compound  system  method  result
the second intermediate in the aqueous cleavage of the Si-Si bond of Si(OSiH3)3-SiH3 (a cluster model of silicon under its native oxide) by HF2⁻  3 further explicit waters, etchant at 1 mol/L, associative path; at this point: with the bond broken and a new group on the center  ωB97M-V/SMD//B3LYP-D4  intrinsic atomic orbital charge on the central Si 2.00 e; intrinsic atomic orbital charge on the leaving Si -0.27 e; Si-F Wiberg bond order (new bond) 0.63
the second intermediate in the aqueous cleavage of the Si-Sb bond of SiH2(OH)-SbH2 (a cluster model of antimony-doped silicon) by HF  3 further explicit waters, etchant at 1 mol/L, associative path; at this point: with the bond broken and a new group on the center  ωB97M-V/SMD//B3LYP-D4  intrinsic atomic orbital charge on the central Si 1.44 e; intrinsic atomic orbital charge on the leaving Sb -0.50 e; Si-F Wiberg bond order (new bond) 0.59
second transition state in the aqueous cleavage of the Si-Si bond of SiH-Si under the dimer of a nine-atom cage cut from Si(100) and capped with H (a cluster model of silicon) by HF2⁻  3 further explicit waters, etchant at 1 mol/L, direct path with no adduct; at this point: 2 H transfers  ωB97M-V/SMD//B3LYP-D4  intrinsic atomic orbital charge on the central Si 0.74 e; intrinsic atomic orbital charge on the leaving Si -0.13 e
third transition state in the aqueous oxidation of the Si-Sn bond of Si(OH)3-SnH3 (a cluster model of SiGeSn) by H2O2  3 further explicit waters, etchant at 1 mol/L, multistep oxidation; at this point: Sn-O forms, O-O breaks and H transfer  ωB97M-V/SMD//B3LYP-D4  intrinsic atomic orbital charge on the central Si 1.96 e; intrinsic atomic orbital charge on the leaving Sn -0.14 e
second intermediate in the aqueous cleavage of the Si-Si bond of Si(SiH3)F2-SiH3 (a cluster model of silicon) by F⁻ with NH4⁺  3 further explicit waters, etchant at 1 mol/L, its parts already together, associative path; at this point: with the bond broken and a new group on the center  ωB97M-V/SMD//B3LYP-D4  intrinsic atomic orbital charge on the central Si 1.66 e; intrinsic atomic orbital charge on the leaving Si -0.25 e; Si-O Wiberg bond order (new bond) 0.57
third intermediate in the aqueous cleavage of the Si-Si bond of SiHF2-SiH3 (a cluster model of silicon) by HF2⁻  3 further explicit waters, etchant at 1 mol/L, associative path; at this point: with the bond broken and a new group on the center  ωB97M-V/SMD//B3LYP-D4  intrinsic atomic orbital charge on the central Si 1.81 e; intrinsic atomic orbital charge on the leaving Si -0.27 e
fourth transition state in the aqueous cleavage of the Si-Sn bond of SiH3-SnH3 (a cluster model of SiGeSn) by F⁻  3 further explicit waters, etchant at 1 mol/L, associative path; at this point: H transfer  ωB97M-V/SMD//B3LYP-D4  intrinsic atomic orbital charge on the central Si 1.06 e; intrinsic atomic orbital charge on the leaving Sn 0.21 e
second intermediate in the aqueous cleavage of the Si-Si bond of SiH2(OH)-SiH2OH (a cluster model of silicon) by F⁻  3 further explicit waters, etchant at 1 mol/L, associative path; at this point: with the bond broken and a new group on the center  ωB97M-V/SMD//B3LYP-D4  intrinsic atomic orbital charge on the central Si 1.43 e; intrinsic atomic orbital charge on the leaving Si 0.25 e; Si-F Wiberg bond order (new bond) 0.58
second transition state in the aqueous cleavage of the Si-Si bond of SiH(OSiH3)(SiH3)-SiH3 (a cluster model of silicon's native oxide) by HF2⁻  3 further explicit waters, etchant at 1 mol/L, associative path; at this point: Si-Si breaks  ωB97M-V/SMD//B3LYP-D4  intrinsic atomic orbital charge on the central Si 1.26 e; intrinsic atomic orbital charge on the leaving Si -0.28 e
intermediate in the aqueous cleavage of the Si-Si bond of SiH3-SiH3 (a cluster model of silicon) by water  3 further explicit waters, in pure water, direct path with no adduct; at this point: with the bond broken and a new group on the center  ωB97M-V/SMD//B3LYP-D4  intrinsic atomic orbital charge on the central Si 1.02 e; intrinsic atomic orbital charge on the leaving Si -0.18 e; Si-O Wiberg bond order (new bond) 0.74
second transition state in the aqueous cleavage of the Si-Si bond of SiH2(OH)-SiH(SiH3)2 (a cluster model of silicon) by OH⁻  3 further explicit waters, etchant at 1 mol/L, direct path with no adduct; at this point: H transfer  ωB97M-V/SMD//B3LYP-D4  intrinsic atomic orbital charge on the central Si 1.35 e; intrinsic atomic orbital charge on the leaving Si -0.18 e
intermediate in the aqueous cleavage of the Si-C bond of Si(OH)3-CH2CH2SiH3 (a cluster model of SiC or SiCO) by acid hydrolysis with H3O⁺  3 further explicit waters, etchant at 1 mol/L, dissociative path; at this point: with the bond broken and nothing in its place  ωB97M-V/SMD//B3LYP-D4  intrinsic atomic orbital charge on the central Si 1.92 e; intrinsic atomic orbital charge on the leaving C -0.47 e